DFT results

| formula | space group | case | functional | remark | result |
|---|---|---|---|---|---|
| SrCd2H6 | C2/m | - | DFT-PBEsol | - | mh* (harmonic average over directions) 0.407 mₑ |
| Sc₂MnRuCo₄C₂ | I4/mmm, No. 139 | - | DFT (r2SCAN) | - | net magnetization 0.53 μB/atom |
| BeZnSeTe | Pmm2, No. 25 | biaxially strained by -2% in the (010) plane | DFT-PBEsol | doubtful | static relative permittivity 9.8 |
| MgGeS2 | P4/mmm | - | DFT-PBEsol | - | bulk modulus K 75 GPa |